Computed values

| Crystal | Theory | Remark | Highest filled level measured from the bulk valence band maximum [eV] | Lowest empty level relative to the bottom of the bulk conduction band [eV] |
|---|---|---|---|---|
| the Σ7 (321)[-111] symmetric tilt grain boundary in rock-salt MgO | r2SCAN | from thin grains and few k-points, so it can be tenths of an eV off; the two grains' band edges are offset, which narrows the gap | 0.59 | -1.30 |